First-principles data

crystal & symmetry & system & method & remark & result \\
\hline
barium chromium oxide Ba$_{5}$Cr$_{5}$O$_{14}$ & P-3m1, No. 164 & As incorporated on the O sublattice (2-fold site), 1 in 14 & DFT-PBEsol & not the ground state & total magnetization of the cell 11 μB; largest on-site spin moment 2.352 μB \\
Ni6CuAl5 & C2/m & Fe substituting for Ni (next to 7 Al, 1 Cu and 6 Ni), 1 in 12 & DFT-PBEsol & - & DOS within ~0.4 eV of E$_{F}$ 0.545 states/eV per atom \\
ZrCr6Ge6 & P6/mmm & - & MS-PBEl & - & DOS within ~0.4 eV of E$_{F}$ 0.701 states/eV per atom \\
MoO$_{2}$Cl$_{2}$ (molybdenum dichloride dioxide) & - & N incorporated on the O sublattice (site 2 of 2) in a sheet, 12.5% N & DFT-HSE06 & - & electron affinity (EA) 7.32 eV \\
Y$_{2}$SiS & I4$_{1}$/amd, No. 141 & - & DFT-r2SCAN & - & DOS within ~0.2 eV of E$_{F}$ 0.167 states/eV per atom \\
yttrium scandium nitride YSc$_{2}$N$_{3}$ & Cmcm, No. 63 & - & DFT-PBEsol & - & polycrystalline transverse sound velocity 3.800 km/s; elastic Debye temperature θ$_{D}$ 521.9 K \\
Ti4Mo & P21/m & (010) surface, 4.4 Å film & DFT-HSE06 & - & theoretical band gap E$_{g}$ 0.00 eV \\
tantalum niobium oxide TaNbO$_{5}$ & Cc, No. 9 & - & B3LYP & - & theoretical maximum bandgap in the neighbourhood of the Fermi energy 4.745 eV; theoretical energy gap between occupied and unoccupied states 4.745 eV \\